First-principles data

Calculations on GeSe2 (P3121) with r2SCAN yield a formation energy from the elements of -0.22 eV/atom. Measurements on GeSe2 (phase not stated) find a formation enthalpy of -90 kJ/mol, or -0.311 eV/atom (298 K).
With PBEsol, we obtain for La8AsP2NS3 (C2/m) a formation energy from the elements of -1.68 eV/atom.
With HSE06+D3(BJ), we obtain for TaMoSe4 (Pm) (remark: doubtful: it includes the strain energy of another functional's geometry) a formation energy from the elements of -0.81 eV/atom.
With PET-OMat-S (machine-learned potential), we obtain for BaGaAlTe4 (P4/nbm) a formation energy from the elements of -0.85 eV/atom.